Relaxed structures from a DFT study of Zn on Hf's site near the interface of amorphous HfO2 on amorphous In3GaZn2O8

They can include metastable forms and reference structures, such as a clean host or a free molecule. Learned potentials proposed many of the starting structures, and made any amorphous part.

A periodic cell (Ga10Hf39In30O160Zn21, charge -1, net moment 1 μB), relaxed in r2SCAN:
260
Lattice="11 0 0 0 11 0 0 0 26.6804" pbc="T T T"
O 5.226 3.399 0.035
In 1.691 9.386 0.249
O 4.343 5.939 0.332
O 5.287 10.962 0.597
Ga 0.845 4.087 0.698
O 3.449 8.392 0.68
O 10.505 5.401 0.889
Zn 4.972 1.786 1.036
In 9.647 1.844 0.96
O 0.412 7.826 1.09
O 7.013 5.387 1.411
Zn 6.918 7.471 1.456
O 7.467 9.65 1.5
O 8.881 7.353 1.594
In 9.605 9.419 1.784
O 0.576 2.665 1.924
O 1.952 5.085 1.921
In 4.794 9.55 2.017
O 0.67 10.239 1.953
In 1.852 0.991 2.057
Zn 5.766 4.084 2.071
In 3.639 6.587 2.117
Zn 7.167 0.431 2.227
In 8.862 5.263 2.335
Ga 0.711 6.465 2.347
O 3.556 2.178 2.448
O 9.216 0.441 2.478
O 6.387 2.267 2.483
O 9.122 3.212 2.778
O 5.366 7.667 2.781
O 3.098 10.444 3.011
Zn 3.035 3.86 3.26
O 2.076 7.352 3.283
O 4.63 5.037 3.352
O 10.517 5.912 3.641
O 5.771 10.727 3.584
In 1.501 9.254 3.719
Zn 4.267 0.923 3.846
Zn 7.655 2.455 3.929
O 10.238 9.106 3.907
In 10.977 3.444 3.976
O 0.672 1.316 4.266
O 7.915 5.632 4.26
In 9.924 0.163 4.496
In 5.782 6.528 4.613
In 9.234 7.379 4.656
O 1.862 3.975 4.762
O 7.988 0.702 4.947
O 7.269 8.078 4.889
In 6.634 9.932 5.322
O 3.485 1.361 5.507
O 7.048 3.098 5.688
O 9.803 3.681 5.663
O 3.835 6.896 5.656
O 1.842 9.278 5.774
Ga 8.089 4.647 5.863
In 1.525 1.174 6.224
In 2.602 5.264 6.211
O 6.299 5.501 6.358
O 4.739 9.7 6.357
O 10.653 0.042 6.51
Ga 3.358 8.449 6.519
O 9.896 7.911 6.554
Ga 4.244 0.407 6.9
In 7.624 1.425 6.944
Zn 5.488 3.585 6.862
Zn 0.299 9.169 6.964
O 7.463 10.348 7.211
O 5.56 1.562 7.416
O 3.811 4.223 7.498
O 8.789 5.298 7.483
O 1.01 5.524 7.477
In 10.569 3.976 7.678
O 2.718 0.303 7.904
O 0.842 2.254 7.929
Ga 9.134 7.042 7.942
O 9.066 2.312 8.092
Zn 6.356 6.055 8.163
O 2.852 8.075 8.267
In 10.305 0.568 8.559
O 6.323 4.07 8.807
O 7.526 7.55 8.755
O 0.487 9.746 8.855
Zn 1.467 6.717 8.967
In 7.017 9.673 9.095
Zn 2.13 1.92 9.349
O 10.406 7.008 9.288
Zn 5.408 1.302 9.417
In 4.302 4.45 9.547
In 2.632 9.787 9.507
O 4.96 10.369 9.603
O 7.273 1.183 9.723
O 9.047 10.013 9.737
In 8.007 3.341 9.754
O 10.041 4.224 9.808
O 5.265 6.42 9.818
O 3.978 2.431 9.89
O 2.641 5.631 10.236
Ga 10.506 8.783 10.252
O 10.428 1.185 10.52
O 2.309 0.436 10.741
O 1.339 8.006 10.702
Ga 9.797 5.891 10.783
In 7.004 7.05 10.994
In 3.751 7.187 11.093
O 1.647 2.945 11.194
O 7.998 5.244 11.171
O 6.64 9.081 11.174
In 8.527 0.545 11.259
O 9.161 7.644 11.335
In 10.6 3.014 11.598
O 3.542 9.141 11.61
Ga 5.144 10.119 11.57
Zn 0.761 0.37 11.85
O 8.49 2.676 11.774
In 3.554 1.907 11.934
O 4.051 4.059 12.097
In 2.026 4.774 12.111
O 10.804 9.675 12.075
O 5.427 0.88 12.242
O 10.866 5.225 12.183
O 5.386 6.747 12.535
In 1.348 8.336 12.784
Zn 8.046 4.199 12.908
In 9.131 8.778 13.105
O 8.074 10.683 13.057
O 10.816 1.488 13.161
O 2.575 6.574 13.193
Ga 4.981 5.088 13.265
O 2.606 0.983 13.575
O 5.213 9.844 13.686
O 6.392 4.077 13.802
O 10.713 7.491 13.877
O 1.225 3.907 13.965
Zn 5.868 8.031 13.976
O 7.721 7.676 14.065
Hf 6.356 0.416 14.231
Zn 3.382 10.358 14.341
O 9.198 4.577 14.415
Hf 10.976 5.576 14.386
Zn 9.774 0.698 14.684
Hf 1.181 2.013 14.704
O 2.244 8.76 14.669
O 4.308 5.281 15.002
O 5.189 1.917 15.108
Hf 3.13 6.978 15.345
O 8.072 0.437 15.408
O 0.476 10.922 15.384
Zn 8.288 6.691 15.564
O 10.427 2.407 15.67
O 4.894 7.96 15.661
Hf 5.805 3.884 15.78
O 1.486 5.895 15.837
O 5.854 10.76 16.192
O 2.452 2.354 16.253
O 10.001 5.939 16.26
O 3.113 10.713 16.291
O 7.474 2.798 16.387
Hf 9.255 3.848 16.439
O 6.938 5.443 16.377
Hf 1.366 9.725 16.68
Hf 4.341 1.191 16.877
O 7.645 7.927 17.039
Hf 5.809 8.917 17.192
Hf 7.782 0.913 17.337
O 2.497 7.817 17.273
O 4.646 3.39 17.355
O 10.8 8.283 17.37
O 0.145 4.099 17.599
Hf 0.657 6.413 17.67
O 9.469 10.683 17.669
Hf 2.029 3.306 17.935
O 9.238 2.08 18.248
O 8.623 4.645 18.213
Hf 7.081 6.019 18.343
Hf 9.043 8.8 18.33
O 5.946 1.267 18.351
O 5.304 7.372 18.414
O 4.487 9.884 18.504
O 7.215 10.002 18.511
O 1.281 10.664 18.473
O 3.378 1.871 18.72
O 2.193 5.179 18.722
O 0.899 2.12 19.127
Hf 10.479 0.559 19.24
O 5.957 4.828 19.329
Hf 10.052 3.676 19.443
Hf 3.61 8.128 19.382
Hf 5.249 3.014 19.475
O 10.68 5.873 19.502
O 8.342 7.189 19.489
O 1.491 7.707 19.731
O 10.019 9.47 19.986
Hf 5.898 10.637 20.036
Hf 2.482 0.661 20.115
O 6.828 2.487 20.532
O 4.513 0.985 20.749
O 9.835 1.942 20.703
O 8.716 4.514 20.723
Hf 1.526 5.771 20.656
O 3.614 6.557 20.672
O 2.718 9.695 20.725
O 5.089 8.972 20.871
O 0.625 0.167 21.014
O 0.492 3.99 21.032
Hf 9.293 6.352 21.149
O 4.272 3.681 21.17
Hf 0.7 9.062 21.192
O 7.376 10.648 21.322
O 2.304 1.906 21.732
O 0.103 6.975 21.878
Hf 7.509 3.519 22.032
Hf 0.315 2.135 22.113
O 8.032 7.621 22.09
Hf 4.376 5.466 22.25
O 6.398 5.223 22.378
O 2.244 5.625 22.56
Hf 3.917 9.079 22.607
Hf 4.162 2.16 22.739
Hf 8.197 9.54 22.662
O 4.474 0.048 22.764
O 1.964 8.549 22.811
O 10.214 9.383 22.788
O 8.841 5.36 23.09
O 4.815 7.347 23.23
O 6.209 2.426 23.268
O 8.953 2.614 23.251
O 0.572 0.678 23.725
O 4.043 4.055 23.713
O 0.489 3.253 23.814
Hf 7.231 6.62 23.79
Hf 1.334 6.876 23.843
O 7.205 8.684 24.235
O 8.612 10.937 24.209
O 3.217 1.657 24.475
Hf 9.775 4.165 24.525
Hf 7.536 1.688 24.672
O 3.868 9.323 24.697
Hf 10.479 10.245 24.694
O 6.117 0.275 24.922
O 10.905 5.919 24.901
O 5.724 5.844 24.998
O 2.814 6.377 25.052
O 0.582 8.52 25.226
Hf 1.295 1.816 25.279
Zn 4.175 0.146 25.462
O 8.041 3.535 25.454
O 8.36 6.334 25.494
Hf 4.487 7.541 25.564
Hf 3.883 4.479 25.676
Hf 7.185 9.955 26.089
O 10.909 0.503 26.216
O 10.622 3.086 26.185
O 2.197 3.544 26.222
O 9.249 9.161 26.185
Zn 6.901 4.858 26.252
Hf 10.011 7.152 26.353
O 7.983 0.983 26.617
O 6.052 8.303 26.569
O 2.423 0.425 26.659

A periodic cell (Ga10Hf39In30O160Zn21), relaxed in r2SCAN:
260
Lattice="11 0 0 0 11 0 0 0 26.6804" pbc="T T T"
O 4.365 5.877 0.341
In 1.655 9.348 0.269
O 5.255 10.986 0.49
Ga 0.833 4.075 0.7
O 3.415 8.35 0.701
In 9.552 1.859 0.913
O 10.5 5.404 0.874
Zn 5.027 1.85 1.027
O 0.363 7.824 1.105
O 6.986 5.329 1.397
Zn 6.877 7.409 1.446
O 7.431 9.663 1.444
O 8.833 7.344 1.569
In 9.569 9.404 1.784
O 0.547 2.675 1.93
O 1.95 5.083 1.898
O 0.627 10.234 1.947
In 4.801 9.543 1.951
In 1.803 0.998 2.082
In 3.631 6.565 2.119
Zn 7.155 0.409 2.266
Zn 5.867 4.108 2.333
In 8.856 5.263 2.311
Ga 0.699 6.451 2.347
O 9.177 0.446 2.432
O 3.556 2.168 2.407
O 6.391 2.271 2.476
O 9.09 3.204 2.728
O 5.353 7.658 2.764
O 3.084 10.427 2.944
Zn 3.015 3.831 3.246
O 2.058 7.343 3.273
O 4.596 5.039 3.411
O 5.747 10.711 3.539
O 10.493 5.901 3.627
In 1.486 9.248 3.699
Zn 4.225 0.887 3.823
Zn 7.692 2.445 3.937
O 10.198 9.096 3.885
In 10.962 3.43 3.963
O 0.665 1.285 4.237
O 7.88 5.62 4.229
In 9.908 0.147 4.481
In 5.75 6.565 4.644
O 1.843 3.977 4.737
In 9.213 7.362 4.656
O 7.969 0.689 4.916
O 7.255 8.086 4.859
In 6.61 9.932 5.309
O 3.46 1.342 5.482
O 9.767 3.644 5.626
O 3.807 6.906 5.639
O 7.023 3.092 5.665
O 1.819 9.306 5.747
Ga 8.062 4.644 5.846
In 1.507 1.129 6.218
In 2.588 5.255 6.202
O 4.716 9.703 6.317
O 6.293 5.507 6.355
O 10.623 0.034 6.49
O 9.883 7.907 6.54
Ga 3.329 8.46 6.499
Ga 4.229 0.406 6.888
In 7.605 1.42 6.935
Zn 5.475 3.582 6.861
Zn 0.283 9.163 6.958
O 7.44 10.345 7.192
O 5.544 1.56 7.399
O 8.796 5.293 7.444
O 3.803 4.229 7.49
O 0.989 5.51 7.455
In 10.554 3.957 7.659
O 2.709 0.284 7.893
O 0.828 2.235 7.908
Ga 9.127 7.031 7.931
O 9.052 2.305 8.07
Zn 6.343 6.046 8.171
O 2.82 8.075 8.233
In 10.284 0.561 8.551
O 7.519 7.539 8.739
O 6.316 4.063 8.791
O 0.469 9.748 8.836
Zn 1.459 6.704 8.951
In 7.007 9.655 9.082
Zn 2.115 1.906 9.34
O 10.4 6.999 9.275
Zn 5.399 1.286 9.407
In 4.295 4.44 9.547
In 2.62 9.764 9.509
O 4.962 10.355 9.59
O 7.266 1.184 9.709
O 9.03 10.007 9.719
In 7.995 3.328 9.751
O 10.022 4.21 9.788
O 5.259 6.411 9.829
O 3.97 2.418 9.874
O 2.632 5.628 10.216
Ga 10.492 8.777 10.234
O 10.408 1.175 10.512
O 2.301 0.421 10.735
O 1.341 8.022 10.672
Ga 9.779 5.875 10.763
In 6.993 7.043 11.003
In 3.745 7.166 11.119
O 1.637 2.928 11.166
O 7.983 5.229 11.164
O 6.651 9.081 11.173
In 8.507 0.531 11.255
O 9.147 7.628 11.321
In 10.592 2.998 11.596
O 3.551 9.133 11.599
Ga 5.149 10.107 11.567
Zn 0.744 0.356 11.828
O 8.483 2.661 11.771
In 3.551 1.892 11.92
O 10.782 9.665 12.048
O 4.056 4.053 12.074
In 2.022 4.753 12.083
O 5.427 0.865 12.243
O 10.857 5.209 12.153
O 5.391 6.746 12.554
In 1.34 8.338 12.756
Zn 8.029 4.18 12.9
O 2.574 6.563 13.142
In 9.121 8.766 13.091
O 8.076 10.684 13.068
O 10.821 1.462 13.16
Ga 4.973 5.077 13.262
O 2.628 0.989 13.583
O 5.224 9.837 13.709
O 6.386 4.073 13.814
O 10.713 7.477 13.845
O 1.215 3.874 13.922
Zn 5.857 8.018 14.017
O 7.716 7.686 14.082
Hf 6.359 0.412 14.239
Hf 10.966 5.552 14.332
Zn 3.386 10.361 14.346
O 9.199 4.542 14.399
O 2.262 8.77 14.609
Zn 9.786 0.669 14.689
Hf 1.184 1.995 14.698
O 4.306 5.284 14.996
O 5.197 1.924 15.128
Hf 3.106 6.988 15.314
O 8.078 0.445 15.422
O 0.495 10.911 15.398
Zn 8.29 6.718 15.583
O 10.432 2.397 15.675
O 4.88 7.953 15.712
Hf 5.8 3.906 15.789
O 1.486 5.835 15.761
O 10.005 5.944 16.215
O 5.857 10.775 16.221
O 2.457 2.326 16.262
O 3.142 10.685 16.321
O 7.475 2.819 16.411
Hf 9.266 3.844 16.421
O 6.93 5.467 16.391
Hf 1.381 9.718 16.716
Hf 4.341 1.2 16.877
O 2.367 7.792 17.149
O 7.641 7.942 17.07
Hf 5.806 8.935 17.224
Hf 7.8 0.929 17.343
O 4.62 3.42 17.363
O 10.774 8.286 17.382
O 0.168 4.12 17.583
Hf 0.652 6.409 17.569
O 9.498 10.714 17.692
Hf 2.064 3.327 17.924
O 8.673 4.695 18.199
O 9.254 2.111 18.262
Hf 7.118 6.038 18.349
O 5.95 1.298 18.375
Hf 9.056 8.834 18.361
O 5.346 7.428 18.513
O 7.229 10.043 18.502
O 1.32 10.677 18.514
O 4.516 9.925 18.601
O 2.203 5.21 18.7
O 3.407 1.901 18.755
O 0.918 2.162 19.133
Hf 10.509 0.59 19.253
O 6.01 4.82 19.331
Hf 10.096 3.715 19.422
Hf 5.245 3.043 19.48
O 10.742 5.964 19.49
O 8.36 7.219 19.513
Hf 3.782 8.206 19.628
O 1.662 7.819 19.862
O 10.09 9.474 19.994
Hf 5.947 10.764 20.046
Hf 2.522 0.692 20.145
O 6.816 2.453 20.554
Hf 1.578 5.83 20.617
O 9.854 1.999 20.713
O 8.742 4.56 20.7
O 3.713 6.478 20.673
O 4.516 0.956 20.909
O 2.796 9.803 20.919
O 0.645 0.219 21.03
O 0.513 4.05 21.027
O 5.16 9.07 21.023
Hf 9.342 6.395 21.135
O 4.314 3.684 21.208
Hf 0.755 9.12 21.248
O 7.517 10.68 21.21
O 2.328 1.944 21.752
O 0.135 7.044 21.897
Hf 7.519 3.572 21.98
Hf 0.345 2.189 22.088
O 8.052 7.622 22.109
Hf 4.369 5.457 22.301
O 6.402 5.27 22.375
O 2.249 5.671 22.552
Hf 8.148 9.553 22.625
Hf 4.192 2.14 22.76
Hf 3.984 9.22 22.794
O 10.152 9.42 22.799
O 1.999 8.632 22.917
O 8.858 5.363 23.075
O 5.262 0.037 23.26
O 6.21 2.54 23.29
O 8.887 2.64 23.277
O 4.675 7.417 23.264
O 0.472 0.696 23.719
O 3.974 4.005 23.717
O 0.449 3.278 23.817
Hf 7.26 6.613 23.798
Hf 1.339 6.914 23.826
O 7.121 8.683 24.221
O 8.466 10.93 24.218
O 3.118 1.529 24.378
Hf 9.762 4.217 24.541
O 5.8 0.263 24.636
Hf 7.513 1.79 24.622
Hf 10.388 10.258 24.688
O 3.806 9.333 24.839
O 5.695 5.852 24.944
O 10.905 5.949 24.894
O 2.775 6.358 25.085
Hf 1.202 1.812 25.267
O 0.511 8.555 25.251
O 8.065 3.531 25.514
O 8.363 6.29 25.486
Zn 3.957 0.165 25.614
Hf 4.446 7.504 25.582
Hf 3.834 4.444 25.669
Hf 7.159 9.917 26.057
O 10.755 0.547 26.201
O 10.598 3.101 26.191
O 2.18 3.482 26.226
O 9.159 9.148 26.162
Zn 6.762 4.764 26.252
Hf 9.995 7.15 26.345
O 5.25 3.274 26.447
O 7.78 0.96 26.525
O 6.021 8.286 26.58
O 2.27 0.423 26.666

A periodic cell (Ga10Hf39In30O160Zn21), relaxed in r2SCAN:
260
Lattice="11 0 0 0 11 0 0 0 26.6804" pbc="T T T"
O 5.986 8.347 0.032
O 7.923 0.985 0.076
In 1.774 9.29 0.148
O 4.435 5.667 0.37
O 5.4 0.207 0.49
Ga 0.937 4.093 0.725
O 3.482 8.252 0.719
O 10.58 5.401 0.907
In 9.699 1.876 0.972
Zn 5.083 2.116 1.046
O 0.481 7.806 1.077
O 7.053 5.394 1.549
O 7.544 9.614 1.505
O 8.954 7.352 1.617
Zn 7.002 7.485 1.581
In 9.715 9.412 1.808
In 1.947 0.97 1.878
O 0.658 2.635 1.922
In 4.895 9.472 1.873
O 0.763 10.221 1.882
O 2.003 5.07 1.977
In 3.715 6.499 2.111
Zn 7.282 0.472 2.163
O 3.629 2.201 2.357
In 8.972 5.273 2.362
Ga 0.79 6.483 2.381
O 9.288 0.435 2.481
O 6.454 2.348 2.501
Zn 6.02 4.196 2.594
O 9.197 3.208 2.771
O 5.4 7.634 2.811
O 3.21 10.442 2.828
Zn 3.068 3.81 3.296
O 2.169 7.364 3.281
O 5.836 10.73 3.398
O 4.623 5.045 3.532
O 10.584 5.943 3.667
In 1.609 9.286 3.66
Zn 4.3 0.873 3.771
O 10.325 9.105 3.895
Zn 7.79 2.434 3.961
In 0.048 3.383 3.995
O 0.714 1.288 4.276
O 7.95 5.635 4.257
In 9.974 0.136 4.519
In 5.792 6.619 4.703
In 9.296 7.389 4.667
O 1.906 3.948 4.793
O 7.332 8.123 4.831
O 8.02 0.698 4.931
In 6.663 9.972 5.241
O 3.531 1.342 5.422
O 9.833 3.665 5.643
O 7.083 3.108 5.672
O 3.86 6.934 5.691
O 1.876 9.342 5.725
Ga 8.127 4.657 5.862
In 1.57 1.165 6.221
In 2.635 5.283 6.217
O 4.767 9.731 6.248
O 6.348 5.525 6.372
O 10.673 0.048 6.522
Ga 3.37 8.502 6.507
O 9.93 7.942 6.558
Ga 4.289 0.429 6.849
Zn 5.524 3.61 6.866
In 7.641 1.428 6.961
Zn 0.349 9.186 6.964
O 7.441 10.355 7.169
O 5.576 1.594 7.398
O 3.846 4.247 7.497
O 8.844 5.317 7.459
O 1.035 5.542 7.468
In 10.602 3.986 7.673
O 2.768 0.309 7.855
O 0.876 2.262 7.917
Ga 9.159 7.062 7.938
O 9.093 2.331 8.079
Zn 6.373 6.071 8.184
O 2.847 8.119 8.241
In 10.335 0.585 8.563
O 7.547 7.566 8.741
O 6.343 4.088 8.802
O 0.52 9.767 8.856
Zn 1.479 6.737 8.966
In 7.036 9.687 9.073
O 10.424 7.027 9.286
Zn 5.414 1.319 9.406
Zn 2.134 1.965 9.363
In 2.662 9.822 9.499
In 4.317 4.469 9.555
O 4.976 10.386 9.573
O 7.288 1.188 9.681
In 8.028 3.36 9.742
O 9.066 10.03 9.713
O 10.057 4.244 9.801
O 5.273 6.44 9.819
O 3.991 2.452 9.89
O 2.649 5.647 10.232
Ga 10.524 8.803 10.251
O 10.435 1.203 10.521
O 2.313 0.468 10.725
O 1.343 8.008 10.712
Ga 9.804 5.913 10.778
In 7.01 7.073 11.001
In 3.749 7.205 11.095
In 8.529 0.56 11.241
O 1.648 2.967 11.191
O 8.006 5.265 11.16
O 6.655 9.106 11.155
O 9.167 7.667 11.33
Ga 5.155 10.136 11.55
In 10.6 3.034 11.598
O 3.55 9.168 11.574
O 8.485 2.692 11.755
Zn 0.771 0.39 11.855
In 3.558 1.925 11.938
O 4.045 4.078 12.099
In 2.021 4.795 12.114
O 10.808 9.694 12.074
O 5.431 0.894 12.223
O 10.862 5.246 12.184
O 5.381 6.769 12.532
In 1.329 8.337 12.792
Zn 8.043 4.214 12.893
O 8.073 10.707 13.043
In 9.124 8.799 13.102
O 10.796 1.511 13.156
O 2.574 6.589 13.204
Ga 4.975 5.111 13.265
O 2.581 0.994 13.565
O 5.192 9.857 13.668
O 6.391 4.101 13.79
O 10.694 7.502 13.886
O 1.2 3.922 13.961
Zn 5.852 8.05 13.978
O 7.707 7.701 14.064
Hf 6.345 0.419 14.22
Zn 3.363 10.367 14.337
O 9.178 4.592 14.417
Hf 10.952 5.583 14.391
Zn 9.741 0.725 14.67
Hf 1.153 2.027 14.703
O 2.221 8.768 14.681
O 4.304 5.293 15.005
O 5.177 1.929 15.078
O 8.053 0.415 15.408
Hf 3.111 6.977 15.354
O 0.444 10.942 15.374
Zn 8.26 6.711 15.565
O 10.397 2.429 15.684
O 4.87 7.972 15.657
Hf 5.806 3.887 15.764
O 1.455 5.905 15.854
O 2.429 2.415 16.235
O 5.817 10.759 16.174
O 9.966 5.947 16.276
O 3.069 10.744 16.284
O 7.466 2.784 16.38
Hf 9.216 3.873 16.45
O 6.951 5.425 16.391
Hf 1.327 9.733 16.656
Hf 4.317 1.216 16.842
O 7.611 7.924 17.049
Hf 5.782 8.924 17.193
Hf 7.76 0.901 17.333
O 2.481 7.825 17.291
O 4.682 3.391 17.351
O 10.768 8.284 17.37
O 0.074 4.101 17.628
Hf 0.609 6.416 17.679
O 9.451 10.671 17.672
Hf 1.95 3.305 17.937
O 5.918 1.256 18.32
O 9.18 2.049 18.321
O 8.574 4.623 18.26
Hf 9.008 8.792 18.336
Hf 7.029 6.008 18.366
O 5.27 7.363 18.404
O 4.449 9.882 18.506
O 7.19 10.006 18.508
O 1.243 10.66 18.459
O 3.321 1.881 18.658
O 2.136 5.176 18.721
O 0.832 2.107 19.14
Hf 10.433 0.539 19.262
Hf 3.558 8.121 19.343
O 5.944 4.81 19.392
Hf 5.216 2.973 19.452
Hf 9.993 3.665 19.477
O 10.62 5.868 19.534
O 8.287 7.179 19.516
O 1.429 7.704 19.726
Hf 2.481 0.618 20.04
O 9.984 9.463 19.989
Hf 5.862 10.657 20.031
O 6.782 2.404 20.557
O 3.571 6.551 20.632
O 4.487 1.004 20.675
Hf 1.483 5.777 20.657
O 2.693 9.662 20.709
O 9.79 1.936 20.798
O 8.696 4.473 20.827
O 5.071 8.984 20.876
O 0.619 0.146 21
O 0.499 3.981 21.02
O 4.243 3.642 21.134
Hf 9.246 6.352 21.172
Hf 0.664 9.05 21.19
O 7.325 10.653 21.349
O 2.301 1.871 21.647
O 0.053 6.991 21.905
Hf 0.366 2.121 22.059
Hf 7.456 3.405 22.062
O 7.976 7.641 22.134
Hf 4.38 5.443 22.167
O 6.399 5.134 22.416
O 2.246 5.643 22.552
Hf 3.896 9.087 22.578
Hf 4.136 2.058 22.652
Hf 8.066 9.57 22.733
O 1.916 8.556 22.796
O 10.067 9.47 22.817
O 4.364 10.943 23.033
O 8.847 5.399 23.151
O 4.813 7.308 23.227
O 6.117 2.27 23.347
O 8.678 2.66 23.559
O 4.046 4.051 23.616
O 0.487 0.678 23.712
O 0.359 3.242 23.777
Hf 7.217 6.583 23.778
Hf 1.389 6.878 23.862
O 7.08 8.643 24.331
O 3.043 1.797 24.36
O 8.333 10.907 24.404
Hf 9.724 4.202 24.593
Hf 10.373 10.29 24.698
O 3.622 9.079 24.81
O 10.942 5.92 24.909
Zn 3.756 0.045 24.993
Hf 7.252 1.984 25.036
O 5.754 5.801 25.012
O 2.838 6.269 25.104
Hf 1.186 1.88 25.236
O 0.531 8.548 25.198
O 8.37 6.362 25.534
Hf 3.967 4.318 25.57
Hf 4.484 7.432 25.575
O 5.673 0.189 25.7
O 8.124 3.625 25.799
O 5.499 3.022 26.091
Hf 7.329 9.829 26.125
O 10.815 0.568 26.21
O 10.689 3.145 26.209
O 9.288 9.132 26.222
O 2.279 3.478 26.271
Zn 6.9 5.023 26.382
Hf 10.073 7.126 26.359
O 2.392 0.341 26.502
